crystal & symmetry & theory & D(E) averaged from about 0.4 eV below to about 0.4 eV above E$_F$ [states/eV per atom] & arithmetic mean of the Voigt and Reuss shear moduli [GPa] & Young's modulus (Voigt–Reuss–Hill average) [GPa] & max. Γ phonon freq. (computed cell) [cm⁻¹] & ΔE$_{mix}$ vs. R$\bar{3}$m Ba$_3$Se and R$\bar{3}$m Ba$_3$Te [meV per atom] & Poisson's ratio (Voigt–Reuss–Hill average) \\
\hline
Ba9Te2Se & C2/m & r2SCAN meta-GGA & 1.225 & 4.55 & 12.21 & 110.3 & 3.887 & 0.342 \\